ordered In0.125Al0.875N (Cm), W_Al defect, atomically ordered alloy, substitution at the 4b Wyckoff site, 4 neighbouring N atoms, average site–N distance 1.90 Å by DD-RSH-CAM => shortest W–N separation, defect charge +3 1.85 angstrom, distance of the W atom from the lattice site, charge +3 0.04 angstrom, shortest W–N separation, defect charge +2 1.89 angstrom, distance of the W atom from the lattice site, charge +2 0.08 angstrom, shortest W–N separation, defect charge +1 1.98 angstrom, distance of the W atom from the lattice site, charge +1 0.16 angstrom
cleavage of the Si–Si bond in the Si cluster model SiH(SiH3)(OH)-SiH3 by aqueous HF2⁻, extra explicit waters: 3, etchant: 1 M, mechanism: associative by PBE0-D3(BJ)/SMD//B3LYP-D4 (remark: this method missed its lab check) => ΔG of the product complex vs. separated reactants (25 °C) -72.8 kJ mol⁻¹
amorphous HfO2 film surface with an areal OH density of 6.7/nm², reaction O-H* + Hf(NEtMe)4 → O-Hf(NEtMe)3* + HNEtMe (Hf(NEtMe)4 = tetrakis(ethylmethylamido)hafnium) at a full inhibitor layer of aniline (bound by aniline + OH* → C6H6N* + H2O; 4.2 per nm²), 1.19 nm² of surface per supercell by HSE06-D3(BJ)//r2SCAN+rVV10 (remark: not checked against measurements; a surface atom is drawn up, over an unknown barrier; an unconfirmed saddle; crowded by its periodic images; one patch of a glass that a learned potential made) => transition-state energy relative to the adsorbed state 2.46 eV
second intermediate in the aqueous cleavage of the Hf-O bond of Hf(OH)2F-OHf(OH)3 (a cluster model of HfO2) by H2O2 (keeping its O-O bond), 3 further explicit waters, etchant at 1 mol/L, a path on which the metal first binds the new group; at this point: with the bond whole and a new group other than water on the metal by ωB97M-V/SMD//B3LYP-D4 => Hf–O(leaving group) Wiberg bond index 0.46, intrinsic atomic orbital (IAO) charge on the Hf center 1.81 e, IAO charge on the leaving O -0.82 e
AlI4* on γ-TiAl(110) with Al termination by rev-vdW-DF2 => shortest Al_ads–Al_surf distance 2.73 angstrom, nearest-neighbour Al_ads–Ti_surf distance 2.87 angstrom, nearest-neighbour I_ads–Al_surf distance 2.85 angstrom, nearest-neighbour I_ads–Ti_surf distance 3.15 angstrom, longest aluminum-iodine bond length in the adsorbate 2.99 angstrom
gas-phase dissociative ionization e⁻ + Al(C5Me5)Me → Al(C5Me5) + CH3⁺ + 2 e⁻ by r2SCAN-D4//ωB97X-D3(BJ) (remark: not checked against measurements) => thermochemical reaction threshold ΔE(0 K) 11.33 eV
HfSiO4 (I41/amd), vacancy of O, net spin 0 μB at charge 0 and 1 μB at charge -1 by r2SCAN (remark: one charge is never the lowest (negative U); this method missed its lab check) => (0/−1) defect level above the top of the valence band 5.51 eV, (0/−1) defect level below the bottom of the conduction band 0.49 eV
Si(001) channel with Al-doped HfO2/SiO2 as gate dielectric, O atom (bonded to 4 Hf at 2.08 to 2.42 Å; 4.8 Å into the amorphous HfO2 from the SiO2/HfO2 interface nearest the channel's upper face) in a stack by HSE06 (remark: one small model of the interface) => IAO atomic charge of oxygen in the electronic ground state -0.80 e
In-Ga-Zn oxide (amorphous, 1:1:4 metal atomic ratio), O atom (neighbours Zn at 2.01 Å (which has 4 O), Zn at 2.02 Å (4 O), Zn at 2.05 Å (4 O), Zn at 2.07 Å (4 O); 1.93 Å from the defect) at an O vacancy (charge +2; the missing O was bonded to 4 Zn; nearest metals Zn at 2.0 Å, Zn at 2.1 Å, Zn at 2.2 Å, Zn at 2.8 Å and Zn at 3.3 Å) by r2SCAN ΔSCF (remark: not checked against measurements; a learned potential made the glass; without the cell's charged background, about 0.2 eV higher per unit of positive charge) => ΔBE(O 1s) relative to the O mean in the defect-free film -0.06 eV
Mo (Im-3m), Mn solute atom at the (110) surface, substitutional Mn on a step-edge Mo site of unreconstructed vicinal (5 4 -1), 11.5 Å wide terraces, one Mn every 8.1 Å along the [1-11] step direction by RPBE on rescaled PBEsol geometries => magnetic moment on the Mn atom 3.1 μB
bare (0001) face of Ru, one impact of a neutral 25 eV H atom, arriving at 90° to the surface plane, directed at a point 0.1 Å from the highest ruthenium atom, line of approach 0.10 Å from top Ru and 1.48 Å from Ru 2.0 Å down from the top, target at 0 K, depths beneath the host's outermost atom, negative toward the vacuum by r2SCAN molecular dynamics (remark: the pseudopotentials make the closest collision's repulsion too high; one trajectory, not a mean; leaves out the loss to the electrons, which may be larger) => nearest-neighbor distance of the projectile at t = 0.1 fs 2.81 angstrom, nearest-neighbor distance of the projectile at t = 1 fs 2.18 angstrom, nearest-neighbor distance of the projectile at t = 1.9 fs 1.55 angstrom, nearest-neighbor distance of the projectile at t = 2.8 fs 0.93 angstrom, nearest-neighbor distance of the projectile at t = 3.3 fs 0.77 angstrom, nearest-neighbor distance of the projectile at t = 4.4 fs 1.29 angstrom
SiO2(101) (α-cristobalite, single SiOH: 4.9 nm⁻²), B atom (bonded to 3 Br, and to O of the surface) of intact adsorbed BBr3, adsorbate coverage of 0.61 per nm² by PBEsol ΔSCF on r2SCAN+rVV10 geometries (remark: its lab check passed, but had no case like this) => B 1s XPS peak position on a binding-energy scale zeroed at the adsorbate-free surface's vacuum level and calibrated with one measured line 198.49 eV
the reaction SiH3SiH2* → SiH3* + SiH2* on W(110) by harmonic transition-state theory on rev-vdW-DF2 (remark: this method missed its lab check on barriers; an adsorbate has partly split; the path may rise further; the barrier may be far too high, as the path may not begin at the reactant's lowest pose; only an estimate, as no saddle converged; further bonds break past the saddle) => log10 of the forward rate constant in s⁻¹ at 200 °C -9.0, log10 of the forward rate constant in s⁻¹ at 300 °C -5.0, log10 of the forward rate constant in s⁻¹ at 400 °C -2.2
polar orthorhombic (Pca21) Hf0.5Zr0.5O2 with Sb on 12.5% of the cation sites and compensating vacancies on 3.12% of the O sites, stress-free, one quasi-random Hf14Zr14Sb4O62 cell, single domain, axis 1 the long one and 3 along the polarization as counted from fluorite by HSE06 (remark: not checked against measurements) => e31 piezoelectric coefficient -2.59 C m⁻², e32 piezoelectric coefficient -2.29 C m⁻², e15 piezoelectric coefficient -0.91 C m⁻², e24 piezoelectric coefficient 0.64 C m⁻²
polar Pca2₁ Hf0.5Zr0.5O2 containing Lu on 12.5% of cation sites together with compensating O-site vacancies on 3.12% of O sites, stress-free, one Hf14Zr14Lu4O62 SQS, homogeneous ferroelectric reversal, oxygen shifting across the cation planes via the Pbcm phase by PBEsol (remark: the same calculation in r2SCAN+rVV10 missed its lab check; real films switch at far lower fields) => intrinsic switching field from the maximum slope of the energy path, forward 23.9 MV/cm, E_c (intrinsic, max. path slope, backward) 29.3 MV/cm
[HfCl3(OH)(H2O)2](aq), oct., spin mult. 1 by B3LYP-D4/C-PCM with no outer waters => highest harmonic frequency 3902 cm-1